HSE06 + SOC run on CdO (cadmium oxide) (space group P6₃mc) finished: undoped conductivity over relaxation time (600 K) = 0.00032 ×10¹⁸ per Ω m s, undoped conductivity over relaxation time (900 K) = 0.016 ×10¹⁸ per Ω m s
r2SCAN meta-GGA run on Mn2Pd6Au (space group Fmmm), 197Au Mössbauer spectrum finished: quadrupole splitting (Au) = -0.78 mm/s, field gradient Vzz (Au) = -7.34 ×10²¹ V/m², field gradient's asymmetry (Au) = 0.15
r2SCAN meta-GGA run on AuNb₈ (space group I4/mmm) finished: field gradient Vzz (Au) = 14.1 ×10²¹ V/m², field gradient's asymmetry (Au) = 0.00, quadrupole coupling size (Au) = 186 MHz, highest NQR line (Au) = 93.1 MHz
r²SCAN+rVV10 run on Pr3Au3Bi4 (space group I-43d), 197Au Mössbauer spectrum finished: quadrupole splitting (Au) = -0.15 mm/s, field gradient Vzz (Au) = -1.44 ×10²¹ V/m², field gradient's asymmetry (Au) = 0.00
r2SCAN meta-GGA run on MoAl₅ contact on InGaP₂(001) finished: interface energy = 0.80 J/m²
r²SCAN+U run on Ba₂CuIr₃O₁₂ (space group P1̄) finished: magnetisation = 0.007 T, spin polarisation at Fermi level = -34 %
r2SCAN meta-GGA run on amorphous Sr₀.₈Nb₀.₂O₁.₃/GaN (remark: a learned potential made the glass) finished: insulator density = 4.318 g/cm³, insulator's optical permittivity = 3.307
HSE06 + SOC run on CuNb₁₃O₃₃ (space group C2/m) finished: undoped conductivity over relaxation time (best conducting, 900 K) = 7.7e-05 ×10¹⁸ per Ω m s, undoped conductivity over relaxation time (second, 900 K) = 1.6e-05 ×10¹⁸ per Ω m s
r2SCAN meta-GGA run on Ag4AuGa (space group Amm2) finished: field gradient Vzz (Au) = -4.42 ×10²¹ V/m², field gradient's asymmetry (Au) = 0.16, quadrupole coupling size (Au) = 58.5 MHz, highest NQR line (Au) = 29.4 MHz
r²SCAN + SOC run on C6H16Cl4MnN2 (space group P21/m) finished: orbital moments (spins along [3 0 −1], Mn) = 0.005 μB, orbital moments (spins along [0.45 0 1], Mn) = 0.005 μB
r²SCAN+rVV10 run on AuGa₄S₇ (space group Pmn2₁) finished: field gradient Vzz (Au) = -32.1 ×10²¹ V/m², field gradient's asymmetry (Au) = 0.90, quadrupole coupling size (Au) = 425 MHz, highest NQR line (Au) = 240 MHz
G0W0@HSE06 run on chalcopyrite copper indium sulfide (space group I4̄2d), at the r²SCAN equilibrium geometry finished: calculated least direct gap = 1.48 eV; vs lab value: band gap = 1.5 eV (chalcopyrite, 298 K)